First-principles data

HSE06+D3(BJ) gives HgSe (space group #5) a calculated band-gap energy of 1.52 eV. When HgSe (F-43m) is measured, the band gap is 0.0 eV (zero-gap material).